First-principles data

| crystal | symmetry | system | theory | magnetic moment [μB/atom] |
|---|---|---|---|---|
| Fe2Mn2Ni3Pd | P4/mmm, no. 123 | - | DFT-PBEsol | 1.8 |
| Rb2NiCl5 | I4mm | (100) surface, 7.0 Å film | vdW-DF2 | 0.1 |